We ran a mean-field microkinetic model on r2SCAN+rVV10//rev-vdW-DF2 (worse than guessing on published processes) on thermal ALD of Ni on Ni(111) from NiCl2, then CH3CH2I, then H2 (doses: 10 Pa for 2 s then 100 Pa for 10 s then 100 Pa for 10 s, with 5 s purges) (remark: this model missed its lab check; growth may be false or begin too cold, as the functionals may put it too far downhill; self-limited growth) and found that its net Ni growth per cycle at 200 °C is 0.27 atoms/nm², its net Ni growth per cycle at 300 °C is 2.1 atoms/nm² and its net Ni growth per cycle at 400 °C is 2.3 atoms/nm².
We ran r²SCAN on the C–As complex (C$_\text{i}$–As$_\text{C}$) in diamond (C) (charge -1, Cs symmetry, atom: the defect's C, with 3 C as neighbours) (remark: the defect has a further local mode, which wasn't calculated) and found that its largest eigenvalue of the on-site force-constant matrix (all other atoms held fixed) is 103.1 eV/Å², its self-force constant along the middle principal axis with the rest of the lattice frozen is 82.4 eV/Å² and its on-site IFC (softest axis, other atoms fixed) is 7.66 eV/Å².
We ran r2SCAN+rVV10 on one Ne atom in La$_{2}$Si$_{2}$O$_{7}$ with an amorphous structure (at the transition state in the bottleneck of one simulation cell, centered 1.87 Å from the nearest atom of the unperturbed glass, shortest contact Ne···O 2.37 Å) (remark: a learned potential made the glass; bonds of the glass change; the gas only turns or shifts at the saddle; the top is approximate, as no saddle converged) and found that its rigid-host harmonic ω$_{max}$ of the guest is 310 1/cm and its 2nd highest harmonic normal-mode frequency of the gas species with the glass network fixed is 200 1/cm.
We ran r²SCAN on the H–Si complex (H$_\text{i}$–Si$_\text{Al}$) in rhombohedral AlLaO$_{3}$ (charge 0, atom: O with 1 Si at 1.72 Å and 4 La at 2.33 to 3.14 Å, 1.7 Å from the defect) and found that its ground-state q$_{Bader}$(O) is -1.50 e and its Δq$_{Bader}$(O) relative to the pristine bulk is 0.05 e.